Computed values

Ca$_2$PdPtIn in C2 by DFT-LDA (remark: doubtful: it includes the strain energy of another functional's geometry) → mixing enthalpy with respect to C2/c Ca$_2$Pt$_2$In and C2/c Ca$_2$Pd$_2$In -3.408 meV atom⁻¹